Calculated properties

orthorhombic Cs2SeF2BrCl3 in Fmm2, no. 42 by DFT-LDA (remark: doubtful: the cell and its end members may not have kept one structure) → ΔH_mix relative to Cs2SeF2Cl4 (I4/mmm) and Cs2SeF2Br4 (I4/mmm) 2.352 meV atom⁻¹
monoclinic Ag3InGa2S6 in C2/m, no. 12 by GGA-PBEsol (remark: doubtful: it relaxed to a cell whose proportions differ from the given one's by over 8%) → harmonic average of the effective mass of holes over crystal directions 0.590 m_e, polycrystalline shear modulus in the Voigt-Reuss-Hill approximation 14.44 GPa, aggregate Young's modulus Y (VRH) 40.48 GPa, highest zone-center phonon frequency of the computed cell 393.8 cm⁻¹, ΔH_mix relative to AgGaS2 (R-3m) and AgInS2 (R-3m) 6.108 meV atom⁻¹, ν_VRH 0.402
NaIrS2 in R-3m by GGA-PBEsol (remark: without LO-TO splitting) → maximum zone-center phonon frequency (no LO-TO splitting) 343 cm⁻¹
tetragonal Cu3AsTe4 in I-42m, no. 121, uniaxial strain ∥ [100]: -2% by r²SCAN → mean atomic volume 26.4 Å³/atom
FrAgCu2Se2 in C2/m, +2% biaxial strain in the (010) plane by r²SCAN (remark: without LO-TO splitting) → maximum zone-center phonon frequency (no LO-TO splitting) 326 cm⁻¹
ScHf3N4 in Pm-3m by AM05 → calculated VBM–CBM gap 0.00 eV
monoclinic Al4Ga4P3As4Sb in Pm, no. 6 by HSE → calculated VBM–CBM gap 1.26 eV
orthorhombic CaSiPAs in I212121, no. 24 by GGA-PBEsol (remark: without LO-TO splitting) → maximum zone-center phonon frequency (no LO-TO splitting) 493 cm⁻¹
monoclinic GaGeTe in C2/m, no. 12 by rVV10 → mean atomic volume 29.2 Å³/atom
KCa2InCl6 in R3 by DFT-LDA → enthalpy of formation -2.18 eV atom⁻¹
triclinic GaAl4P4N in P1, no. 1 by GGA-PBEsol → mean electronic dielectric constant ε_∞ 8.829, long-wavelength index of refraction (isotropic average) 2.971
tetragonal CaNi3B in P4mm, no. 99 by SevenNet-l3i5 (machine-learned potential) → polycrystalline shear modulus in the Voigt-Reuss-Hill approximation 35.54 GPa, aggregate Young's modulus Y (VRH) 98.59 GPa, c11 227.3 GPa, c12 86.65 GPa, c13 125.2 GPa, c33 182.3 GPa
B19 VPt by PET-OMAD-S (machine-learned potential) → wavenumber of the lowest-lying optical phonon at the Brillouin zone centre (negative if imaginary) 96.32 cm⁻¹
monoclinic AlBiO3 in C2/m, no. 12, ε_biax = +1% in the (001) plane by HSE (remark: without LO-TO splitting) → maximum zone-center phonon frequency (no LO-TO splitting) 658 cm⁻¹
tetragonal Cs2KZrOCl5 in I4mm, no. 107 by GGA-PBEsol (remark: doubtful) → harmonic average of the effective mass of holes over crystal directions 1.644 m_e
D019 WCo3 in P63/mmc, -3% biaxial strain in the (0001) plane by GGA-PBEsol → magnetic moment 0.15 μB/atom
cubic MgPt6Zn in Fm-3m, no. 225 by GGA-PBEsol → mean atomic volume 14.7 Å³/atom
tetragonal V4CrFe in P4/mmm, no. 123 by PET-OMat-S (machine-learned potential) (remark: without LO-TO splitting) → maximum zone-center phonon frequency (no LO-TO splitting) 326 cm⁻¹
Ti3C2Ge MAX phase, ε_biax = -1.6% in the (0001) plane by PBEsol+DMFT → calculated VBM–CBM gap 0.00 eV [lab value: unstrained Ti3C2Ge (MAX phase, P63/mmc): band gap = 0 eV (a metal, no gap)]
monoclinic TaW2Ru in C2/m, no. 12 by r²SCAN → N(E) within ~0.2 eV of E_F 0.698 states/eV per atom, average electron speed at the Fermi level 5.028 10⁵ m/s, unscreened plasma energy averaged over polarisation directions 6.156 eV, direction-averaged ρλ 7.986 10⁻¹⁶ Ω m²
monoclinic Sc5GaN6 in Cm, no. 8 by HSE → calculated VBM–CBM gap 3.83 eV
hexagonal Sc6RuP2 in P-62m, no. 189 by GGA-PBEsol → enthalpy of formation -0.87 eV atom⁻¹
Na2CdZnP2 in P-6m2 by GGA-PBEsol → bulk modulus B_0 40 GPa
monoclinic Ca4PNBr2 in P2/m, no. 10 by r²SCAN → mean N-site bond distance (CN = 6) 2.543 Å